r²SCAN on HSE06 geometries predicts that Ga(Mg)-Ga(Mg) in magnesium monoxide (MgO) (Fm-3m) (charge -1, spin 1/2, about C2h symmetry, nucleus: Mg with 6 O at 2.07 to 2.12 Å, 4.23 Å from the atom with the most spin, mean of 2 alike) (remark: this charge is never the stable one; the isotropic part lacks core polarization) has a ²⁵Mg Fermi contact term a_iso of -2.36 MHz and a ²⁵Mg axial hyperfine parameter b (A∥ = a + 2b) of -0.19 MHz.